Simulation summary

At the rev-vdW-DF2 level, the point defect V_Mo[0] (site 1 of 3) in TiMo₃S₄Se₄ (space group Pmm2, #25) (supercell size: 24 atoms, reference: pure elements) shows a formation energy of 2.74 eV.
At the PET-OMat-S (machine-learned potential) level, a neutral Ta vacancy in TaNbN2 (space group P-3m1) (32-atom cell, from the pure elements) shows a formation energy of 0.99 eV.
According to PET-MAD-S 1.6 (machine-learned potential), the point defect V_N[0] (next to 2 Nb and 4 Ti) in Ti₄NbN₅ (space group C2/m, #12) (supercell size: 30 atoms, reference: pure elements) has a formation energy of 1.94 eV.
At the SevenNet-l3i5 (machine-learned potential) level, the point defect V_P[0] in ZnSnAsP (space group Cc, #9) (supercell size: 32 atoms, reference: pure elements) shows a formation energy of 1.37 eV.
At the PBEsol level, the point defect Sn_Si[0] (site 1 of 2) in SnGe₃Si₂N₈ (space group Pm, #6) (supercell size: 28 atoms, reference: pure elements) shows a formation energy of 4.21 eV.
According to PBE+D3(BJ), the point defect V_S[0] in NbWS₂Se₂ (space group P-6m2, #187) (supercell size: 24 atoms, reference: pure elements) has a formation energy of 2.94 eV.
According to r2SCAN, the point defect V_S[0] (next to 3 Mg and 3 Pb) in Mg₂Pb₂SSe₃ (space group P1, #1) (supercell size: 32 atoms, reference: pure elements) has a formation energy of 2.93 eV.
According to LDA, the point defect V_Si[0] in TiSiN₂O (space group Cc, #9) (supercell size: 30 atoms, reference: pure elements) (remark: doubtful: it includes the strain energy of another functional's geometry) has a formation energy of 10.38 eV.
At the PET-MAD-S 1.6 (machine-learned potential) level, the point defect V_Se[0] (site 1 of 2) in Hf₂SSe₂Te (space group P3m1, #156) (supercell size: 24 atoms, reference: pure elements) (remark: doubtful: it includes the strain energy of another functional's geometry) shows a formation energy of 4.02 eV.
At the PET-OMAD-S (machine-learned potential) level, the point defect V_W[0] (site 2 of 2) in WN (space group P6₃/mmc, #194) (N-rich case, periodic cell with 32 atoms) shows a formation energy of -2.31 eV.
According to r2SCAN, the point defect Nᵢ[0] in Nb₄C₃ (space group R-3m, #166) (Nb-rich case, periodic cell with 28 atoms) has a formation energy of -2.58 eV.
At the PBE level, the point defect V_P[0] in beta-Li₃PO₄ (supercell size: 32 atoms, reference: pure elements) shows a formation energy of 16.17 eV.
At the PBE level, a neutral Ga vacancy in Ga2AlAs3 (space group Imm2) (30-atom cell, from the pure elements) shows a formation energy of 3.50 eV.
At the PBEsol level, the point defect Sn_Si[0] (site 1 of 5) in SnSi₅C₄Ge₂ (space group P1, #1) (supercell size: 24 atoms, reference: pure elements) shows a formation energy of 0.59 eV.
According to LDA, the point defect Inᵢ[0] in In₃GaAs₂Sb₂ (space group Pm, #6) (supercell size: 32 atoms, reference: pure elements) (remark: doubtful: it includes the strain energy of another functional's geometry) has a formation energy of 0.86 eV.
According to LDA, the point defect In_P[0] (site 2 of 4) in In₃P₂As (space group P3m1, #156) (supercell size: 36 atoms, reference: pure elements) (remark: doubtful) has a formation energy of 2.30 eV.